r2SCAN meta-GGA predicts that Ni4Rh [I4/m] has a magnetic moment of 0.78 μB per atom.
DFT-LDA gives NbMnIrAl [F-43m, #216] an electronic DOS in a window of about ±0.2 eV centered on the Fermi energy of 0.132 states/eV per atom.
PBEsol+D3 gives BeZn2Se2Te [P3m1, #156] a calculated E_gap of 0.65 eV.
DFT (PBEsol) gives CsRb3Mn2Sb4 [Amm2, #38] a spin polarization near the Fermi level of -27.77 % and a maximum atom-resolved spin moment of 3.330 μB.
PET-MAD-S 1.6 (machine-learned potential) gives Zr2TiMoN4 [P2/m, #10] a heat of formation of -1.52 eV atom⁻¹.
r2SCAN meta-GGA gives AgCu4NiIn2 [Pm] a density of 9.382 g/cm3, a mean nearest-neighbor separation of 2.597 Å, a unit-cell edge length a of 5.424 Å, a b of 4.390 Å, a lattice parameter c of 5.468 Å and a β (conventional cell) of 117.9 °.
vdW-DF-cx predicts that SrPtCuZn [R3m, #160] has an electronic DOS in a window of about ±0.2 eV centered on the Fermi energy of 0.357 states/eV per atom and an average v_F of 6.237 10⁵ m/s.
DFT (PBEsol) predicts that ZrHf4Co [P4/mmm, #123] (ε_[001] = -2.4%, uniaxial) (remark: doubtful) has a strain energy E_s of 3.069 meV per atom.